DFT results

At the PBE+U level, Sn2MnO4 [Fd-3m] shows a volume of 14.9 Å³/atom.